the carbon-containing [1-10] symmetric tilt boundary Σ11(332) in bcc tungsten (interstitial site, solute coverage 1.06 atoms/nm²) was studied in r2SCAN, where its d$_{min}$(C-W) equals 2.09 Å, its net atomic charge of the C solute from Bader analysis equals -1.69 e and its increase in normal expansion over the pure, solute-free grain boundary equals 0.05 Å.